Simulation summary

[rVV10] C6 N6 S3 (P2_1/m): average nearest-neighbor distance at the 2-coordinate S site = 1.867 Å